Computed values

Crystal  Space group  Functional  Convex hull distance ΔE_hull [meV per atom]  Cohesive energy per atom [eV atom⁻¹]  Density [g/cm3]
monoclinic silver palladium bromide AgPdBr₄  C2/c  r²SCAN+rVV10  28  2.61  5.73